Simulation summary

Fe4Co3, (001) film, about 10 Å thick ({100} on the underlying cubic axes), with Ru for the outermost Fe | DFT (LDA) | density of states within about 0.2 eV of the Fermi level: 1.751 states/eV per atom | spin polarisation near the Fermi level: -27.49 % | largest spin moment on one atom: 2.620 μB
ThCr2Si2-type NdCo2P2 (1 0 1), 3.5 Å film | DFT (PBEsol) (remark: doubtful: the cells may be in different spin or electronic states, so their differences needn't come from the stated change) | density of states within about 0.2 eV of the Fermi level: 1.845 states/eV per atom | spin polarisation near the Fermi level: 79.11 %
Y2ZrSb3 (1 1 0) (space group I4/mmm, tetragonal), 12.0 Å film | DFT (r2SCAN) | density of states within about 0.2 eV of the Fermi level: 0.324 states/eV per atom
Ni2CuSn4 (space group R-3m) | DFT (LDA) | density of states within about 0.2 eV of the Fermi level: 0.345 states/eV per atom
BaPdAs (11-20) (space group P-6m2, hexagonal), 4.3 Å film | r2SCAN+SOC (remark: doubtful) | density of states within about 0.2 eV of the Fermi level: 1.018 states/eV per atom
CoPtCuAl5, (110) film, about 8 Å thick | DFT (LDA) | density of states within about 0.2 eV of the Fermi level: 0.451 states/eV per atom | largest spin moment on one atom: 0.000 μB
CoTeS (space group P3m1, trigonal), sheet, 1 layer | rMS-RPBEl | density of states within about 0.2 eV of the Fermi level: 0.373 states/eV per atom
NiSnSb2 (space group P3m1, trigonal) | BLYP | density of states within about 0.2 eV of the Fermi level: 0.735 states/eV per atom | mean Fermi velocity: 4.174 10⁵ m/s